Compound; Symmetry; Functional; Result
C14H15N5O4; P-1; r2SCAN+rVV10; "per-atom electron population of the occupied C(2p) states 2.7; centroid of the occupied C 2p PDOS (E_VBM = 0) -5.85 eV; per-atom electron population of the occupied H(1s) states 0.7; centroid of the occupied H 1s PDOS (E_VBM = 0) -6.47 eV; per-atom electron population of the occupied O(2p) states 4.4; centroid of the occupied O 2p PDOS (E_VBM = 0) -4.65 eV"
HfNbNi2Si4; P4mm; r²SCAN; "per-atom electron population of the occupied Hf(5d) states 3.4; centre of gravity of the occupied Hf 5d states with respect to the Fermi energy -2.79 eV; per-atom electron population of the occupied Nb(4d) states 4.6; centre of gravity of the occupied Nb 4d states with respect to the Fermi energy -2.79 eV; per-atom electron population of the occupied Ni(3d) states 8.8; centre of gravity of the occupied Ni 3d states with respect to the Fermi energy -2.70 eV"
Hf2TiZnN; P4/mmm; r²SCAN; "per-atom electron population of the occupied Hf(5d) states 3.1; centre of gravity of the occupied Hf 5d states with respect to the Fermi energy -2.46 eV; per-atom electron population of the occupied Ti(3d) states 2.8; centre of gravity of the occupied Ti 3d states with respect to the Fermi energy -1.97 eV; per-atom electron population of the occupied Zn(3d) states 9.9; centre of gravity of the occupied Zn 3d states with respect to the Fermi energy -7.26 eV"
Na4TlY3O8; R-3m; r²SCAN; "per-atom electron population of the occupied Tl(6s) states 0.9; centroid of the occupied Tl 6s PDOS (E_VBM = 0) -5.06 eV; per-atom electron population of the occupied Tl(6p) states 0.8; centroid of the occupied Tl 6p PDOS (E_VBM = 0) -2.39 eV; per-atom electron population of the occupied Y(4d) states 1.2; centroid of the occupied Y 4d PDOS (E_VBM = 0) -1.94 eV"
C8H5NO; P21/c; r2SCAN+rVV10; "per-atom electron population of the occupied C(2p) states 2.7; centroid of the occupied C 2p PDOS (E_VBM = 0) -4.61 eV; per-atom electron population of the occupied H(1s) states 0.7; centroid of the occupied H 1s PDOS (E_VBM = 0) -5.49 eV; per-atom electron population of the occupied O(2p) states 4.6; centroid of the occupied O 2p PDOS (E_VBM = 0) -3.13 eV"
ScMg2Ga; P4/mmm; r²SCAN; "per-atom electron population of the occupied Sc(3d) states 2.1; centre of gravity of the occupied Sc 3d states with respect to the Fermi energy -1.22 eV; per-atom electron population of the occupied Ga(4s) states 1.5; centre of gravity of the occupied Ga 4s states with respect to the Fermi energy -6.08 eV; per-atom electron population of the occupied Ga(4p) states 3.2; centre of gravity of the occupied Ga 4p states with respect to the Fermi energy -2.03 eV"
LaCeS2F2; P4mm; r²SCAN; "per-atom electron population of the occupied La(5d) states 1.2; centroid of the occupied La 5d PDOS (E_VBM = 0) -4.15 eV; per-atom electron population of the occupied La(4f) states 0.2; centroid of the occupied La 4f PDOS (E_VBM = 0) -3.43 eV; per-atom electron population of the occupied Ce(5d) states 1.2; centroid of the occupied Ce 5d PDOS (E_VBM = 0) -4.10 eV"
Ca2Rh5GaSi2; P4/mbm; r²SCAN; "per-atom electron population of the occupied Rh(4d) states 8.6; centre of gravity of the occupied Rh 4d states with respect to the Fermi energy -2.74 eV; per-atom electron population of the occupied Ga(4s) states 1.2; centre of gravity of the occupied Ga 4s states with respect to the Fermi energy -7.02 eV; per-atom electron population of the occupied Ga(4p) states 2.3; centre of gravity of the occupied Ga 4p states with respect to the Fermi energy -3.14 eV"
Rb2Ca2Si3O9; Pc; r²SCAN; "per-atom electron population of the occupied Rb(4p) states 6.0; centroid of the occupied Rb 4p PDOS (E_VBM = 0) -9.03 eV; per-atom electron population of the occupied Si(3p) states 0.9; centroid of the occupied Si 3p PDOS (E_VBM = 0) -3.72 eV; per-atom electron population of the occupied O(2p) states 5.2; centroid of the occupied O 2p PDOS (E_VBM = 0) -1.97 eV"
BaC2O4; P-1; r²SCAN; "per-atom electron population of the occupied Ba(5p) states 6.0; centroid of the occupied Ba 5p PDOS (E_VBM = 0) -10.55 eV; per-atom electron population of the occupied C(2p) states 1.9; centroid of the occupied C 2p PDOS (E_VBM = 0) -6.26 eV; per-atom electron population of the occupied O(2p) states 4.8; centroid of the occupied O 2p PDOS (E_VBM = 0) -3.11 eV"
AgAu4Al; Cmmm; r²SCAN; "per-atom electron population of the occupied Ag(4d) states 9.9; centre of gravity of the occupied Ag 4d states with respect to the Fermi energy -4.47 eV; per-atom electron population of the occupied Au(5d) states 9.7; centre of gravity of the occupied Au 5d states with respect to the Fermi energy -4.61 eV; per-atom electron population of the occupied Al(3p) states 2.5; centre of gravity of the occupied Al 3p states with respect to the Fermi energy -4.22 eV"
Ca3InGa2; P4/mmm; r²SCAN; "per-atom electron population of the occupied In(5s) states 1.5; centre of gravity of the occupied In 5s states with respect to the Fermi energy -5.28 eV; per-atom electron population of the occupied In(5p) states 2.7; centre of gravity of the occupied In 5p states with respect to the Fermi energy -1.60 eV; per-atom electron population of the occupied Ga(4s) states 1.6; centre of gravity of the occupied Ga 4s states with respect to the Fermi energy -5.87 eV"
RbSc(SeO3)2; P63mc; r²SCAN; "per-atom electron population of the occupied O(2p) states 4.9; centroid of the occupied O 2p PDOS (E_VBM = 0) -2.36 eV"
aluminum monoselenide; P63mc; r2SCAN+rVV10; "per-atom electron population of the occupied Al(3p) states 1.8; per-atom electron population of the occupied Se(4p) states 4.5; centroid of the occupied Se 4p PDOS (E_VBM = 0) -3.27 eV"
TiCoGa2; Cmcm; r²SCAN; "per-atom electron population of the occupied Ti(3d) states 2.8; centre of gravity of the occupied Ti 3d states with respect to the Fermi energy -1.76 eV; per-atom electron population of the occupied Co(3d) states 8.0; centre of gravity of the occupied Co 3d states with respect to the Fermi energy -1.68 eV; per-atom electron population of the occupied Ga(4s) states 1.1; centre of gravity of the occupied Ga 4s states with respect to the Fermi energy -7.12 eV"
Ba2Pt4AuAs3; P-4m2; r²SCAN; "per-atom electron population of the occupied As(4s) states 1.7; centre of gravity of the occupied As 4s states with respect to the Fermi energy -11.54 eV; per-atom electron population of the occupied As(4p) states 3.7; centre of gravity of the occupied As 4p states with respect to the Fermi energy -4.04 eV"
AcCrO3; Pm-3m; r2SCAN+U; "per-atom electron population of the occupied Cr(3d) states 4.1; centroid of the occupied Cr 3d PDOS (E_VBM = 0) -2.38 eV; per-atom electron population of the occupied Ac(6d) states 1.0; centroid of the occupied Ac 6d PDOS (E_VBM = 0) -3.60 eV; per-atom electron population of the occupied Ac(5f) states 0.4; centroid of the occupied Ac 5f PDOS (E_VBM = 0) -3.16 eV"
ZrTi2Sn; Cmcm; r²SCAN; "per-atom electron population of the occupied Sn(5p) states 3.2; centre of gravity of the occupied Sn 5p states with respect to the Fermi energy -2.59 eV"
La3Sc2Ge3; P63/mcm; r²SCAN; "per-atom electron population of the occupied Ge(4s) states 1.4; centre of gravity of the occupied Ge 4s states with respect to the Fermi energy -8.03 eV; per-atom electron population of the occupied Ge(4p) states 3.1; centre of gravity of the occupied Ge 4p states with respect to the Fermi energy -1.94 eV"
ZnBe2S3; Fdd2; r²SCAN; "per-atom electron population of the occupied Zn(3d) states 10; centroid of the occupied Zn 3d PDOS (E_VBM = 0) -6.06 eV; per-atom electron population of the occupied S(3p) states 4.7; centroid of the occupied S 3p PDOS (E_VBM = 0) -2.70 eV"
ZrHTeBr; R3m; r2SCAN+rVV10; "per-atom electron population of the occupied Te(5p) states 4.3; centroid of the occupied Te 5p PDOS (E_VBM = 0) -1.90 eV; per-atom electron population of the occupied Br(4p) states 5.3; centroid of the occupied Br 4p PDOS (E_VBM = 0) -4.19 eV"
Ba2Co2PaO6; R-3m; r2SCAN+U; "per-atom electron population of the occupied Ba(5p) states 5.9; centroid of the occupied Ba 5p PDOS (E_VBM = 0) -13.04 eV; per-atom electron population of the occupied Co(3d) states 7.4; centroid of the occupied Co 3d PDOS (E_VBM = 0) -2.33 eV; per-atom electron population of the occupied Pa(6d) states 1.7; centroid of the occupied Pa 6d PDOS (E_VBM = 0) -4.46 eV"
MnIrPtAl; I-4m2; r²SCAN; "per-atom electron population of the occupied Mn(3d) states 5.5; centre of gravity of the occupied Mn 3d states with respect to the Fermi energy -3.24 eV; per-atom electron population of the occupied Ir(5d) states 8.2; centre of gravity of the occupied Ir 5d states with respect to the Fermi energy -3.11 eV; per-atom electron population of the occupied Pt(5d) states 9.0; centre of gravity of the occupied Pt 5d states with respect to the Fermi energy -4.20 eV"
YHfPd2; P4/mmm; r²SCAN; "per-atom electron population of the occupied Y(4d) states 2.0; centre of gravity of the occupied Y 4d states with respect to the Fermi energy -2.10 eV; per-atom electron population of the occupied Hf(5d) states 2.9; centre of gravity of the occupied Hf 5d states with respect to the Fermi energy -2.91 eV; per-atom electron population of the occupied Pd(4d) states 9.2; centre of gravity of the occupied Pd 4d states with respect to the Fermi energy -3.75 eV"